Relaxed structures from a DFT study of the reaction O-H* + SiH2(NEt2)2 → O-SiH2(NEt2)* + HNEt2 (first ligand exchange) on hydroxylated monoclinic HfO2(-111), with 2.3 terminal OH, 2.3 bridging OH and 2.3 H2O per nm²

They can include metastable forms and reference structures, such as a clean host or a free molecule. Learned potentials proposed many of the starting structures, and made any amorphous part.

A slab (C4H35Hf36NO84Si), relaxed in r2SCAN+rVV10 with the first 54 atoms held:
161
Lattice="11.8704 0 0 -4.9449 11.0328 0 0 0 30" pbc="T T F"
H 5.781 0.335 6.001
H 0.175 4.016 6.002
H 6.436 7.677 6
H 2.74 1.61 6.149
H 3.403 8.965 6.148
O 3.085 2.509 6.249
H 2.27 3.106 6.204
H 9.008 5.277 6.155
H 8.532 6.772 6.204
O 3.746 9.864 6.249
H 2.931 10.46 6.204
O -2.521 6.178 6.25
O 6.57 0.337 6.549
O 7.226 7.679 6.548
O 0.965 4.016 6.55
H 7.351 2.435 6.778
H 1.745 6.111 6.779
H -3.86 9.795 6.774
O 7.866 3.129 7.224
O 2.26 6.805 7.224
O -3.345 10.486 7.223
O 10.631 0.476 7.784
O 5.025 4.154 7.785
O -0.58 7.831 7.784
O 4.208 0.469 7.934
O -1.397 4.146 7.936
O 4.867 7.824 7.936
Hf 9.511 2.274 8.338
Hf 3.906 5.952 8.338
Hf -1.699 9.63 8.337
Hf 3.778 2.548 8.42
Hf -1.828 6.225 8.42
Hf 4.438 9.903 8.42
O 8.237 0.675 8.486
O 2.632 4.353 8.487
O -2.974 8.031 8.483
Hf 6.253 0.118 8.598
O 1.75 1.951 8.561
Hf 0.649 3.796 8.598
O 8.016 5.628 8.565
Hf 6.913 7.473 8.598
O 2.41 9.307 8.561
Hf 0.501 0.396 8.899
Hf 6.766 4.074 8.9
Hf 1.161 7.751 8.899
O 5.815 2.093 9.198
O 0.21 5.771 9.199
O 6.476 9.449 9.198
O -0.583 2.231 9.48
O 5.682 5.909 9.48
O 0.077 9.586 9.479
O 8.479 3.11 9.806
O 2.873 6.789 9.806
O -2.731 10.466 9.805
O 3.742 2.865 10.457
O -1.858 6.544 10.459
O 4.409 10.214 10.453
O 6.624 0.164 10.835
O 1.019 3.851 10.837
O 7.282 7.522 10.845
O 0.204 0.294 11.022
O 6.467 3.98 11.026
O 0.863 7.645 11.025
Hf 5.462 1.999 11.353
Hf -0.14 5.672 11.353
Hf 6.129 9.346 11.353
O -1.406 4.091 11.55
O 4.201 0.415 11.567
Hf -0.264 2.301 11.615
O 4.862 7.767 11.573
Hf 0.395 9.651 11.613
Hf 5.991 5.988 11.659
O 9.661 1.683 11.848
Hf 8.509 3.5 11.801
O 4.044 5.364 11.844
Hf 2.912 7.166 11.816
O -1.557 9.035 11.839
Hf -2.699 10.847 11.802
Hf 8.398 0.101 12.024
Hf 2.785 3.782 12.043
Hf -2.819 7.456 12.043
O 1.775 1.815 12.379
O 8.023 5.498 12.385
O 2.436 9.161 12.379
O 7.238 1.948 12.556
O 1.63 5.623 12.588
O -3.973 9.296 12.573
O 4.5 2.906 12.936
O 5.155 10.211 12.938
O -1.118 6.53 12.951
O -0.198 2.769 13.612
O 0.435 10.061 13.611
O 6.021 6.398 13.69
O 8.861 3.575 13.916
O -2.345 10.929 13.921
O 3.273 7.242 13.974
O 8.05 0.023 14.156
O 2.428 3.692 14.2
O -3.169 7.379 14.2
Hf 1.498 1.712 14.497
Hf 7.751 5.393 14.502
Hf 2.15 9.078 14.489
O 0.2 0.171 14.612
O 0.876 7.525 14.704
Hf 7.608 1.979 14.76
O 6.517 3.808 14.801
Hf 2.026 5.688 14.789
Hf -3.589 9.374 14.781
O 5.628 1.409 14.908
Hf 5.155 10.617 14.947
Hf 4.487 3.227 14.962
Hf -1.117 6.923 14.965
Hf -1.262 3.537 15.084
O 0.075 5.111 15.103
Hf -0.605 10.876 15.092
O 6.341 8.79 15.155
Hf 4.989 7.21 15.265
O 9.648 1.665 15.428
O 4.06 5.258 15.447
O -1.544 8.964 15.422
O 3.227 1.644 15.624
O -2.374 5.317 15.629
O 3.899 9.048 15.572
O 0.33 2.529 16.203
O 6.694 6.193 16.202
O 1.05 9.997 16.194
H 1.57 10.716 16.602
O 7.319 1.631 16.814
H 0.871 3.067 16.79
O 1.942 6.097 16.845
H 7.234 6.69 16.821
O -3.603 10 16.764
H 11.04 0.848 17.052
H 6.05 2.543 17.138
O 5.237 3.145 17.12
H 0.479 6.693 17.146
O -0.422 7.141 17.129
H 6.849 10.519 17.124
O 5.917 10.926 17.084
H -0.217 8.088 17.153
H 8.124 1.643 17.34
H 5.575 4.037 17.276
H -2.924 9.682 17.361
H 6.737 8.299 17.791
H 2.738 8.672 17.76
N 4.256 7.237 17.948
H 4.329 9.348 17.953
Si 3.006 5.975 18.053
H 3.698 4.678 18.161
C 3.668 8.567 18.323
H 5.823 5.957 18.461
C 5.414 6.904 18.815
C 6.499 7.969 18.804
H 2.246 6.169 19.318
H 7.407 7.582 19.271
H 6.204 8.866 19.35
C 3.391 8.802 19.805
H 5.087 6.734 19.851
H 2.932 9.787 19.908
H 2.707 8.07 20.231
H 4.301 8.808 20.407

A slab (C4H35Hf36NO84Si), relaxed in r2SCAN+rVV10 with the first 54 atoms held:
161
Lattice="11.8704 0 0 -4.9449 11.0328 0 0 0 30" pbc="T T F"
H 5.781 0.335 6.001
H 0.175 4.016 6.002
H 6.436 7.677 6
H 2.74 1.61 6.149
H 3.403 8.965 6.148
O 3.085 2.509 6.249
H 2.27 3.106 6.204
H 9.008 5.277 6.155
H 8.532 6.772 6.205
O 3.746 9.864 6.249
H 2.931 10.46 6.204
O -2.521 6.178 6.25
O 6.57 0.337 6.549
O 7.226 7.679 6.548
O 0.965 4.016 6.55
H 7.351 2.435 6.778
H 1.745 6.111 6.779
H -3.86 9.795 6.774
O 7.866 3.129 7.224
O 2.26 6.805 7.224
O -3.345 10.486 7.223
O 10.631 0.476 7.784
O 5.025 4.154 7.785
O -0.58 7.831 7.784
O 4.208 0.469 7.934
O -1.397 4.146 7.936
O 4.867 7.824 7.936
Hf 9.511 2.274 8.338
Hf 3.906 5.952 8.338
Hf -1.699 9.63 8.337
Hf 3.778 2.548 8.42
Hf -1.828 6.225 8.42
Hf 4.438 9.903 8.42
O 8.237 0.675 8.486
O 2.632 4.353 8.487
O -2.974 8.031 8.483
Hf 6.253 0.118 8.598
O 1.75 1.951 8.561
Hf 0.649 3.796 8.598
O 8.016 5.628 8.565
Hf 6.913 7.473 8.598
O 2.41 9.307 8.561
Hf 0.501 0.396 8.899
Hf 6.766 4.074 8.9
Hf 1.161 7.751 8.899
O 5.815 2.093 9.198
O 0.21 5.771 9.199
O 6.476 9.449 9.198
O -0.583 2.231 9.48
O 5.682 5.909 9.48
O 0.077 9.586 9.479
O 8.479 3.11 9.806
O 2.873 6.789 9.806
O -2.731 10.466 9.805
O 3.739 2.859 10.46
O -1.856 6.54 10.461
O 4.404 10.213 10.454
O 6.62 0.168 10.833
O 1.02 3.849 10.842
O 7.282 7.516 10.842
O 0.205 0.295 11.021
O 6.468 3.975 11.024
O 0.864 7.644 11.026
Hf 5.461 1.997 11.355
Hf -0.14 5.671 11.359
Hf 6.124 9.35 11.357
O 4.199 0.414 11.576
Hf -0.265 2.301 11.615
O -1.403 4.089 11.56
Hf 5.997 5.977 11.639
O 4.864 7.77 11.59
Hf 0.396 9.65 11.612
O 9.656 1.689 11.836
Hf 8.51 3.495 11.808
O 4.039 5.364 11.827
Hf 2.909 7.168 11.811
O -1.555 9.03 11.842
Hf -2.701 10.84 11.805
Hf 8.394 0.109 12.029
Hf 2.787 3.782 12.048
Hf -2.819 7.448 12.042
O 1.766 1.808 12.387
O 8.034 5.489 12.392
O 2.438 9.169 12.378
O 7.234 1.948 12.567
O 1.631 5.62 12.595
O -3.978 9.293 12.568
O 4.503 2.912 12.941
O 5.167 10.267 12.933
O -1.117 6.517 12.96
O -0.214 2.742 13.627
O 0.436 10.066 13.605
O 6.024 6.341 13.654
O 8.858 3.561 13.935
O -2.37 10.913 13.929
O 3.263 7.25 13.95
O 8.046 0.022 14.17
O 2.416 3.683 14.206
O -3.162 7.372 14.192
Hf 1.493 1.707 14.506
Hf 7.754 5.391 14.521
Hf 2.142 9.077 14.495
O 0.857 7.529 14.657
O 0.225 0.155 14.778
Hf 7.606 1.98 14.793
Hf 2.026 5.694 14.791
Hf -3.614 9.337 14.793
O 5.624 1.415 14.917
O 6.522 3.815 14.861
Hf 4.482 3.225 14.968
Hf -1.114 6.928 14.977
O 6.273 8.781 14.952
Hf 5.131 10.601 14.958
Hf -1.259 3.523 15.109
Hf -0.608 10.876 15.079
O 0.094 5.114 15.162
Hf 4.996 7.203 15.167
O 4.064 5.241 15.401
O 9.649 1.656 15.468
O -1.566 8.997 15.455
O 3.216 1.625 15.635
O -2.357 5.316 15.623
O 3.875 9.037 15.613
O 0.348 2.54 16.219
O 6.71 6.313 16.187
O 1.031 9.991 16.184
H 1.548 10.697 16.615
H 7.209 6.982 16.68
O 7.289 1.642 16.841
H 0.885 3.115 16.775
O 2.064 6.315 16.806
O -3.9 9.207 16.853
H 0.545 6.819 17.143
O -0.383 7.2 17.12
H -0.239 8.159 17.13
O 5.843 10.704 17.129
H 11.141 0.574 17.166
H 5.981 2.579 17.184
O 5.165 3.169 17.156
H 6.657 10.108 17.187
H 5.486 4.061 17.346
H 4.441 7.09 17.273
H 8.091 1.645 17.372
H -3.105 9.22 17.391
Si 3.221 6.455 17.926
H 2.87 9.094 17.904
H 3.644 5.155 18.499
C 2.782 8.932 18.982
H 0.624 9.077 19.095
N 2.844 7.489 19.22
H 1.47 10.632 19.183
H 3.653 9.432 19.427
C 1.505 9.585 19.493
H 2.803 5.951 20.603
C 2.755 7.043 20.604
H 1.442 9.561 20.582
H 1.774 7.304 21.021
H 4.841 7.335 21.107
C 3.856 7.594 21.503
H 3.803 8.681 21.588
H 3.768 7.181 22.509

A slab (C4H35Hf36NO84Si), relaxed in r2SCAN+rVV10 with the first 54 atoms held:
161
Lattice="11.8704 0 0 -4.9449 11.0328 0 0 0 30" pbc="T T F"
H 5.781 0.335 6.001
H 0.175 4.016 6.002
H 6.436 7.677 6
H 2.74 1.61 6.149
H 3.403 8.965 6.148
O 3.085 2.509 6.249
H 2.27 3.106 6.204
H 9.008 5.277 6.155
H 8.532 6.772 6.204
O 3.746 9.864 6.249
H 2.931 10.46 6.204
O -2.521 6.178 6.25
O 6.57 0.337 6.549
O 7.226 7.679 6.548
O 0.965 4.016 6.55
H 7.351 2.435 6.778
H 1.745 6.111 6.779
H -3.86 9.795 6.774
O 7.866 3.129 7.224
O 2.26 6.805 7.224
O -3.345 10.486 7.223
O 10.631 0.476 7.784
O 5.025 4.154 7.785
O -0.58 7.831 7.784
O 4.208 0.469 7.934
O -1.397 4.146 7.936
O 4.867 7.824 7.936
Hf 9.511 2.274 8.338
Hf 3.906 5.952 8.338
Hf -1.699 9.63 8.337
Hf 3.778 2.548 8.42
Hf -1.828 6.225 8.42
Hf 4.438 9.903 8.42
O 8.237 0.675 8.486
O 2.632 4.353 8.487
O -2.974 8.031 8.483
Hf 6.253 0.118 8.598
O 1.75 1.951 8.561
Hf 0.649 3.796 8.598
O 8.016 5.628 8.565
Hf 6.913 7.473 8.598
O 2.41 9.307 8.561
Hf 0.501 0.396 8.899
Hf 6.766 4.074 8.9
Hf 1.161 7.751 8.899
O 5.815 2.093 9.198
O 0.21 5.771 9.199
O 6.476 9.449 9.198
O -0.583 2.231 9.48
O 5.682 5.909 9.48
O 0.077 9.586 9.479
O 8.479 3.11 9.806
O 2.873 6.789 9.806
O -2.731 10.466 9.805
O 3.74 2.859 10.459
O -1.856 6.536 10.461
O 4.401 10.216 10.457
O 6.62 0.165 10.835
O 1.02 3.848 10.842
O 7.282 7.517 10.84
O 0.203 0.294 11.021
O 6.468 3.975 11.024
O 0.866 7.645 11.027
Hf 5.463 1.995 11.357
Hf -0.139 5.67 11.359
Hf 6.12 9.352 11.357
O 4.201 0.411 11.578
Hf -0.266 2.3 11.614
O -1.403 4.091 11.571
Hf 6 5.976 11.632
O 4.863 7.771 11.587
Hf 0.397 9.651 11.615
O 9.655 1.69 11.834
Hf 8.507 3.492 11.811
O 4.041 5.363 11.831
Hf 2.909 7.168 11.811
O -1.556 9.029 11.835
Hf -2.7 10.838 11.804
Hf 8.391 0.114 12.038
Hf 2.791 3.777 12.046
Hf -2.818 7.449 12.04
O 1.766 1.805 12.386
O 8.037 5.487 12.393
O 2.436 9.17 12.385
O 7.233 1.948 12.566
O 1.631 5.619 12.595
O -3.979 9.291 12.567
O 4.496 2.894 12.94
O 5.164 10.274 12.936
O -1.102 6.538 12.961
O -0.22 2.727 13.626
O 6.032 6.358 13.639
O 0.432 10.054 13.617
O 8.852 3.559 13.944
O 3.252 7.251 13.949
O -2.367 10.9 13.924
O 8.04 0.027 14.189
O 2.417 3.68 14.207
O -3.159 7.369 14.187
Hf 1.491 1.7 14.502
Hf 7.749 5.394 14.524
Hf 2.147 9.076 14.502
O 0.879 7.518 14.731
O 0.233 0.149 14.803
Hf 7.603 1.996 14.821
O 6.499 3.83 14.822
Hf 2.024 5.678 14.789
Hf -3.611 9.333 14.788
O 6.272 8.786 14.931
O 5.634 1.412 14.953
Hf 4.485 3.232 14.974
Hf -1.117 6.921 14.978
Hf 5.13 10.6 14.963
Hf -1.261 3.516 15.106
O 0.08 5.105 15.126
Hf 5.005 7.204 15.142
Hf -0.61 10.874 15.089
O 4.063 5.264 15.383
O 9.663 1.642 15.467
O -1.567 8.993 15.465
O 3.203 1.609 15.619
O -2.361 5.318 15.625
O 3.876 9.027 15.619
O 0.359 2.558 16.221
O 6.714 6.355 16.179
O 1.02 9.963 16.205
H 7.219 7.062 16.616
H 0.898 3.174 16.729
H 1.546 10.62 16.688
O -3.917 9.119 16.847
O 7.352 1.923 16.878
O 2.013 6.036 16.886
O 5.018 3.112 17.12
O -0.39 7.148 17.141
O 5.851 10.673 17.138
H 11.163 0.536 17.181
H 0.494 6.685 17.168
H -0.162 8.092 17.152
H 6.652 10.063 17.186
H 5.952 2.799 17.266
H 4.386 7.114 17.306
H 8.168 1.891 17.382
H -3.119 9.118 17.382
H 4.735 3.872 17.682
Si 3.185 6.435 17.914
H 2.916 2.479 18.587
H 5.918 5.561 18.582
N 3.893 5.1 18.774
H 2.623 7.441 18.857
H 1.918 4.637 19.302
C 5.219 5.322 19.39
C 3.087 2.867 19.592
C 2.931 4.38 19.634
H 5.554 4.372 19.82
H 4.089 2.558 19.894
H 5.043 7.394 20.02
H 2.374 2.402 20.276
C 5.272 6.417 20.45
H 3.009 4.738 20.668
H 6.274 6.47 20.881
H 4.568 6.232 21.263

A slab (C4H35Hf36NO84Si), relaxed in r2SCAN+rVV10 with the first 54 atoms held:
161
Lattice="11.8704 0 0 -4.9449 11.0328 0 0 0 30" pbc="T T F"
H 5.781 0.335 6.001
H 0.175 4.016 6.002
H 6.436 7.677 6
H 2.74 1.61 6.149
H 3.403 8.965 6.148
O 3.085 2.509 6.249
H 2.27 3.106 6.204
H 9.008 5.277 6.155
H 8.532 6.772 6.204
O 3.746 9.864 6.249
H 2.93 10.46 6.204
O -2.521 6.178 6.25
O 6.57 0.337 6.549
O 7.226 7.679 6.548
O 0.964 4.016 6.55
H 7.351 2.435 6.778
H 1.745 6.111 6.779
H -3.86 9.795 6.774
O 7.866 3.129 7.224
O 2.26 6.805 7.224
O -3.345 10.486 7.223
O 10.631 0.476 7.784
O 5.026 4.154 7.785
O -0.58 7.831 7.784
O 4.208 0.469 7.934
O -1.398 4.146 7.936
O 4.867 7.824 7.936
Hf 9.511 2.274 8.338
Hf 3.906 5.952 8.338
Hf -1.699 9.63 8.337
Hf 3.778 2.548 8.42
Hf -1.828 6.225 8.42
Hf 4.438 9.903 8.42
O 8.237 0.675 8.486
O 2.632 4.353 8.487
O -2.974 8.031 8.483
Hf 6.253 0.118 8.598
O 1.75 1.951 8.561
Hf 0.649 3.796 8.598
O 8.016 5.628 8.565
Hf 6.913 7.473 8.598
O 2.41 9.307 8.561
Hf 0.501 0.396 8.9
Hf 6.766 4.074 8.9
Hf 1.161 7.751 8.899
O 5.815 2.093 9.198
O 0.21 5.771 9.199
O 6.476 9.449 9.198
O -0.583 2.231 9.48
O 5.682 5.909 9.48
O 0.077 9.586 9.479
O 8.479 3.11 9.806
O 2.873 6.789 9.806
O -2.731 10.466 9.805
O 3.74 2.86 10.459
O -1.856 6.538 10.462
O 4.402 10.217 10.456
O 6.62 0.165 10.835
O 1.021 3.849 10.842
O 7.282 7.517 10.841
O 0.204 0.295 11.021
O 6.468 3.975 11.024
O 0.866 7.645 11.027
Hf 5.463 1.995 11.357
Hf -0.139 5.671 11.359
Hf 6.121 9.352 11.357
O 4.201 0.411 11.575
Hf -0.266 2.301 11.614
O -1.403 4.091 11.567
Hf 6 5.977 11.634
O 4.863 7.771 11.586
Hf 0.397 9.651 11.614
O 9.656 1.69 11.836
Hf 8.508 3.493 11.81
O 4.042 5.363 11.832
Hf 2.909 7.168 11.811
O -1.555 9.029 11.838
Hf -2.7 10.839 11.804
Hf 8.392 0.113 12.037
Hf 2.792 3.777 12.047
Hf -2.818 7.449 12.041
O 1.767 1.806 12.386
O 8.037 5.489 12.392
O 2.437 9.17 12.384
O 7.233 1.948 12.565
O 1.631 5.62 12.596
O -3.979 9.292 12.567
O 4.497 2.893 12.941
O 5.164 10.27 12.936
O -1.104 6.534 12.962
O -0.216 2.735 13.624
O 6.031 6.358 13.641
O 0.435 10.06 13.616
O 8.854 3.561 13.941
O 3.255 7.252 13.95
O -2.366 10.904 13.924
O 8.041 0.027 14.186
O 2.417 3.681 14.206
O -3.159 7.371 14.187
Hf 1.492 1.703 14.502
Hf 7.75 5.395 14.523
Hf 2.148 9.077 14.501
O 0.876 7.52 14.72
O 0.232 0.152 14.792
Hf 7.606 1.996 14.815
O 6.502 3.829 14.816
Hf 2.025 5.681 14.785
Hf -3.61 9.335 14.788
O 6.275 8.787 14.94
O 5.636 1.413 14.958
Hf 4.486 3.233 14.975
Hf -1.116 6.923 14.978
Hf 5.132 10.602 14.962
Hf -1.262 3.518 15.105
O 0.084 5.107 15.135
Hf 5.005 7.206 15.149
Hf -0.609 10.876 15.089
O 4.059 5.261 15.388
O 9.663 1.645 15.462
O -1.565 8.995 15.462
O 3.206 1.614 15.621
O -2.36 5.319 15.625
O 3.876 9.03 15.618
O 0.353 2.555 16.221
O 6.713 6.343 16.18
O 1.021 9.962 16.204
H 7.218 7.036 16.637
H 0.885 3.176 16.731
H 1.547 10.617 16.686
O -3.906 9.154 16.848
O 7.353 1.909 16.872
O 2.019 6.077 16.878
O 5.049 3.134 17.125
O -0.39 7.159 17.139
H -0.172 8.105 17.148
O 5.855 10.689 17.135
H 11.16 0.555 17.172
H 5.976 2.773 17.232
H 0.5 6.706 17.161
H 6.661 10.085 17.186
H 4.401 7.123 17.287
H 8.164 1.89 17.387
H -3.103 9.16 17.376
H 4.909 3.97 17.625
Si 3.194 6.457 17.905
H 2.63 3.52 18.222
H 6.654 4.867 18.805
N 3.878 5.106 18.751
H 2.706 7.494 18.858
C 2.991 3.997 19.138
H 1.143 5.081 19.484
H 3.599 3.237 19.639
H 5.086 6.57 19.651
C 6.132 4.703 19.751
C 4.842 5.51 19.792
H 5.937 3.634 19.857
C 1.814 4.402 20.017
H 1.235 3.523 20.31
H 6.795 5.005 20.564
H 4.377 5.44 20.784
H 2.146 4.902 20.928

A slab (C4H35Hf36NO84Si), relaxed in r2SCAN+rVV10 with the first 54 atoms held:
161
Lattice="11.8704 0 0 -4.9449 11.0328 0 0 0 30" pbc="T T F"
H 5.781 0.335 6.001
H 0.175 4.016 6.002
H 6.436 7.677 6
H 2.74 1.61 6.149
H 3.403 8.965 6.148
O 3.085 2.509 6.249
H 2.27 3.106 6.204
H 9.008 5.277 6.155
H 8.532 6.772 6.204
O 3.746 9.864 6.249
H 2.93 10.46 6.204
O -2.521 6.178 6.25
O 6.57 0.337 6.549
O 7.226 7.679 6.548
O 0.964 4.016 6.55
H 7.351 2.435 6.778
H 1.745 6.111 6.779
H -3.86 9.795 6.774
O 7.866 3.129 7.224
O 2.26 6.805 7.224
O -3.345 10.486 7.223
O 10.631 0.476 7.784
O 5.026 4.154 7.785
O -0.58 7.831 7.784
O 4.208 0.469 7.934
O -1.398 4.146 7.936
O 4.867 7.824 7.936
Hf 9.511 2.274 8.338
Hf 3.906 5.952 8.338
Hf -1.699 9.63 8.337
Hf 3.778 2.548 8.42
Hf -1.828 6.225 8.42
Hf 4.438 9.903 8.42
O 8.237 0.675 8.486
O 2.632 4.353 8.487
O -2.974 8.031 8.483
Hf 6.253 0.118 8.598
O 1.75 1.951 8.561
Hf 0.649 3.796 8.598
O 8.016 5.628 8.565
Hf 6.913 7.473 8.598
O 2.41 9.307 8.561
Hf 0.501 0.396 8.9
Hf 6.766 4.074 8.9
Hf 1.161 7.751 8.899
O 5.815 2.093 9.198
O 0.21 5.771 9.199
O 6.476 9.449 9.198
O -0.583 2.231 9.48
O 5.682 5.909 9.48
O 0.077 9.586 9.479
O 8.479 3.11 9.806
O 2.873 6.789 9.806
O -2.731 10.466 9.805
O 3.74 2.856 10.462
O -1.866 6.537 10.463
O 4.401 10.206 10.454
O 6.618 0.163 10.836
O 1.016 3.842 10.842
O 7.283 7.511 10.834
O 0.204 0.294 11.023
O 6.472 3.972 11.022
O 0.866 7.651 11.023
Hf 6.137 9.338 11.343
Hf 5.455 1.996 11.365
Hf -0.147 5.676 11.359
O 4.2 0.416 11.602
Hf -0.26 2.295 11.618
O -1.401 4.091 11.594
Hf 6.002 5.97 11.616
O 4.868 7.766 11.588
Hf 0.392 9.652 11.622
O 9.651 1.676 11.826
Hf 8.511 3.484 11.808
O 4.046 5.364 11.827
Hf 2.905 7.167 11.807
O -1.561 9.043 11.829
Hf -2.708 10.839 11.818
Hf 8.387 0.098 12.024
Hf 2.789 3.781 12.047
Hf -2.82 7.467 12.057
O 1.773 1.808 12.403
O 8.036 5.483 12.398
O 2.432 9.163 12.397
O 7.232 1.937 12.573
O 1.631 5.623 12.575
O -3.984 9.293 12.563
O 4.517 2.926 12.948
O -1.098 6.597 12.942
O 5.164 10.236 12.925
O -0.243 2.662 13.626
O 6.036 6.357 13.634
O 0.437 10.041 13.628
O 8.843 3.543 13.933
O 3.25 7.236 13.94
O -2.39 10.908 13.958
O 8.067 0.013 14.18
O 2.441 3.689 14.196
O -3.179 7.355 14.213
Hf 1.481 1.711 14.537
Hf 7.766 5.377 14.517
Hf 2.138 9.07 14.526
O 0.194 0.17 14.833
Hf 7.596 1.971 14.796
Hf 1.995 5.655 14.803
O 5.62 1.416 14.921
O 6.514 3.813 14.858
O 0.017 5.1 14.913
O 0.915 7.501 14.857
Hf -3.582 9.349 14.874
Hf 5.159 10.565 14.913
Hf 4.481 3.235 14.992
Hf -1.13 6.909 14.974
O 6.292 8.786 15.011
Hf -1.26 3.517 15.097
Hf 4.993 7.182 15.09
Hf -0.617 10.857 15.11
O -1.487 8.938 15.377
O 9.638 1.655 15.529
O 4.036 5.322 15.497
O 3.232 1.639 15.623
O 9.483 5.287 15.647
O 3.882 8.993 15.65
O 0.395 2.681 16.194
O 6.664 6.294 16.182
O 1.062 10.026 16.202
H 0.912 3.383 16.627
H 1.568 10.752 16.611
O -3.557 9.598 16.844
O 7.268 1.647 16.86
O 1.677 5.4 16.856
H 10.244 0.738 17.132
H 5.912 2.527 17.165
O 5.129 3.158 17.153
H 0.369 6.34 17.204
O -0.469 6.895 17.16
O 5.482 10.813 17.239
H -0.2 7.808 17.329
H -4.34 9.978 17.256
H 8.044 1.79 17.408
H 2.484 5.372 17.378
H 5.507 3.995 17.511
H 4.716 10.414 17.671
Si 6.891 6.593 17.771
H 6.131 7.851 18.041
H 8.323 6.665 18.117
H 4.279 6.158 18.387
N 6.158 5.357 18.76
C 4.776 5.612 19.198
H 7.982 4.507 19.267
H 4.24 4.66 19.288
H 6.291 2.643 19.397
C 7.011 4.667 19.743
C 6.457 3.335 20.223
H 5.175 7.361 20.412
C 4.648 6.408 20.489
H 7.202 5.308 20.616
H 3.598 6.612 20.702
H 5.511 3.454 20.754
H 7.165 2.878 20.917
H 5.057 5.862 21.34

A slab (C4H35Hf36NO84Si), relaxed in r2SCAN+rVV10 with the first 54 atoms held:
161
Lattice="11.8704 0 0 -4.9449 11.0328 0 0 0 30" pbc="T T F"
H 5.781 0.335 6.001
H 0.175 4.016 6.002
H 6.436 7.677 6
H 2.74 1.61 6.149
H 3.403 8.965 6.148
O 3.085 2.509 6.249
H 2.27 3.106 6.204
H 9.008 5.277 6.155
H 8.532 6.772 6.205
O 3.746 9.864 6.249
H 2.931 10.46 6.204
O -2.521 6.178 6.25
O 6.57 0.337 6.549
O 7.226 7.679 6.548
O 0.965 4.016 6.55
H 7.351 2.435 6.778
H 1.745 6.111 6.779
H -3.86 9.795 6.774
O 7.866 3.129 7.224
O 2.26 6.805 7.224
O -3.345 10.486 7.223
O 10.631 0.476 7.784
O 5.025 4.154 7.785
O -0.58 7.831 7.784
O 4.208 0.469 7.934
O -1.397 4.146 7.936
O 4.867 7.824 7.936
Hf 9.511 2.274 8.338
Hf 3.906 5.952 8.338
Hf -1.699 9.63 8.337
Hf 3.778 2.548 8.42
Hf -1.828 6.225 8.42
Hf 4.438 9.903 8.42
O 8.237 0.675 8.486
O 2.632 4.353 8.487
O -2.974 8.031 8.483
Hf 6.253 0.118 8.598
O 1.75 1.951 8.561
Hf 0.649 3.796 8.598
O 8.016 5.628 8.565
Hf 6.913 7.473 8.598
O 2.41 9.307 8.561
Hf 0.501 0.396 8.899
Hf 6.766 4.074 8.9
Hf 1.161 7.751 8.899
O 5.815 2.093 9.198
O 0.21 5.771 9.199
O 6.476 9.449 9.198
O -0.583 2.231 9.48
O 5.682 5.909 9.48
O 0.077 9.586 9.479
O 8.479 3.11 9.806
O 2.873 6.789 9.806
O -2.731 10.466 9.805
O 3.743 2.847 10.458
O -1.86 6.542 10.463
O 4.4 10.211 10.455
O 6.619 0.162 10.837
O 1.021 3.863 10.835
O 7.278 7.512 10.839
O 0.198 0.292 11.023
O 6.471 3.972 11.024
O 0.866 7.642 11.024
Hf 5.472 1.989 11.355
Hf -0.154 5.674 11.351
Hf 6.125 9.352 11.355
O 4.206 0.416 11.602
Hf -0.256 2.299 11.615
O -1.409 4.098 11.55
Hf 5.997 5.966 11.622
O 4.865 7.765 11.585
Hf 0.389 9.648 11.618
O 9.66 1.684 11.85
Hf 8.519 3.492 11.82
O 4.03 5.361 11.828
Hf 2.915 7.174 11.799
O -1.563 9.039 11.828
Hf -2.709 10.862 11.828
Hf 8.394 0.101 12.036
Hf 2.788 3.751 12.035
Hf -2.823 7.464 12.041
O 1.76 1.823 12.388
O 8.036 5.491 12.397
O 2.429 9.16 12.389
O 7.237 1.939 12.569
O 1.615 5.622 12.609
O -3.98 9.288 12.56
O 4.521 2.917 12.934
O 5.144 10.238 12.936
O -1.087 6.584 12.963
O -0.218 2.79 13.592
O 6.016 6.329 13.638
O 0.421 9.997 13.63
O 3.24 7.236 13.93
O -2.368 10.898 13.942
O 8.838 3.569 13.952
O 2.467 3.7 14.19
O -3.178 7.365 14.191
O 3.078 11.03 14.183
Hf 7.769 5.375 14.527
Hf 2.152 9.074 14.523
Hf 1.406 1.77 14.62
O 0.206 0.129 14.704
Hf 1.971 5.662 14.707
Hf 7.609 1.986 14.786
Hf -3.61 9.348 14.787
O 5.611 1.417 14.9
O 6.494 3.831 14.857
O 0.921 7.503 14.918
Hf 4.48 3.199 14.963
Hf -1.146 6.919 14.979
O 6.282 8.775 14.963
Hf 5.13 10.597 14.965
O 0.048 5.155 15.066
Hf 5.007 7.203 15.102
Hf -0.626 10.869 15.08
Hf -1.196 3.477 15.161
O 9.611 1.615 15.427
O 4.002 5.345 15.549
O -1.561 8.98 15.462
O 3.232 1.636 15.638
O 3.881 8.989 15.648
O -2.372 5.339 15.659
O 0.314 2.556 16.106
O 6.638 6.311 16.214
O 1.027 10.003 16.21
H 1.539 10.706 16.647
H 7.163 6.978 16.681
O 7.273 1.755 16.842
O -3.876 9.289 16.85
H 2.99 5.245 16.863
O 1.996 5.246 16.98
H 11.191 0.681 17.068
H -0.124 8.118 17.124
O 5.891 10.807 17.1
H 5.98 2.676 17.195
O 5.181 3.298 17.157
H 5.574 4.184 17.192
O -0.491 7.222 17.221
H 6.704 10.215 17.177
H 8.063 1.74 17.388
H 0.279 6.653 17.364
H -3.075 9.284 17.379
H 2.057 2.91 18.099
Si 1.438 4.236 18.232
H -0.03 4.383 18.155
H 2.162 7.5 18.899
H 3.628 3.687 19.733
N 1.925 4.868 19.741
H 0.266 6.107 19.847
C 2.005 7.37 19.973
H 3.956 5.374 20.076
C 3.248 4.557 20.277
C 1.274 6.063 20.271
H 1.426 8.22 20.338
H 2.982 7.407 20.457
H 1.139 5.959 21.354
C 3.241 4.254 21.769
H 2.541 3.447 21.993
H 4.237 3.951 22.093
H 2.956 5.126 22.36
